Computed values

Formula; Symmetry; System; Theory; Remark; Ionization potential [eV]
CuAuRb2Te2 (100); C2/m; 8.0-Å-thick slab; MGGAC; -; 3.8
Rb2Hg2SnI4; I4/mmm; (101) surface, 12.5 Å film; PBEsol; -; 4.4
BiAuCaSe3 (100); P2_1/m; 15.1-Å-thick slab; r²SCAN; -; 4.9
Al2GaB2As5 (11-20); R3m; 3.8-Å-thick slab; HSE06; -; 5.9
TiHfS4 (001); P2_1; 12.2-Å-thick slab; HSE06; -; 5.9
ZnHgMgS3 (010); Imm2; 8.0-Å-thick slab; PBEsol+D3(BJ)+U; -; 5.8
Rb2NaRhCl6; P-3m1; (10-10) surface, 12.0 Å film; PBEsol; -; 5.2
AlGa3N4 (010); Cm; 4.7-Å-thick slab; LDA; -; 5.8
La2GeI2; R-3m; 2D sheet, number of layers: 3; HSE06+D3; -; 5.2
anatase-type zirconia (110); -; 4.2-Å-thick slab; HSE06@PBE; -; 6.5
ZrHf2S4Te2; C2/m; 2D sheet, 1L; r²SCAN+SOC; -; 5.1
Ag2BaTe2 (010); Pnma; 9.2-Å-thick slab; r²SCAN; -; 4.4
zirconium germanate (ZrGeO4); P2_1/c; (010) surface plane, 7.0-Å-thick slab; WC; -; 7.4
BaSr3Sb2O; I4mm; (100) surface, 5.0 Å film; HSE06; -; 2.6
Sr2AsI (11-20); R-3m; 13.7-Å-thick slab; HSE06; -; 3.9
SnPb4S3Se2 (100); Imm2; 8.4-Å-thick slab; HSE06; -; 4.9
AgRbO2 (100); Cmcm; 4.6-Å-thick slab; HSE06; -; 4.5
Fe2Sr2BaO6 (101); I4/mmm; 7.6-Å-thick slab; HISS; "not the ground state; doubtful: this k-mesh is coarse for a metal"; 5.2
HfMgN2 (10-10); R-3m; 3.7-Å-thick slab; PBEsol; -; 3.8
lithium hexahydridoplatinate(IV) (Li2PtH6); Fm-3m; (111) surface plane, 7.6-Å-thick slab; PBEsol; -; 6.0
CuSrAs (11-20); P-6m2; 4.2-Å-thick slab; r²SCAN; -; 3.1
BaNa4As2 (11-20); R-3m; 12.5-Å-thick slab; PBEsol; -; 3.3
CdAt2; P-3m1; 2D sheet, number of layers: 2; TPSS; -; 5.8
ReCsF6 (11-20); R-3; 12.1-Å-thick slab; r²SCAN; -; 6.1
Cd3Hg2STe4; R3m; (11-20) surface, 4.5 Å film; EV93; -; 5.0
AgYSrSTe2 (010); Cmcm; 21.4-Å-thick slab; HSE06; -; 3.9
CuScSrTe3 (010); P2_1/m; 6.3-Å-thick slab; r²SCAN; -; 4.5
SnTeS4; C2/m; 2D sheet, number of layers: 3; LDA; -; 5.9
Cu2CrS4; -; sheet; HISS; -; 6.3
ZnCdMgSe3 (10-10); P6_3mc; 3.6-Å-thick slab; HISS; -; 6.5
CeLi2N2 (10-11); P-3m1; 5.4-Å-thick slab; N12; -; 3.0
Al3Ga2N5 (001); C2/m; 9.2-Å-thick slab; HSEsol; -; 5.5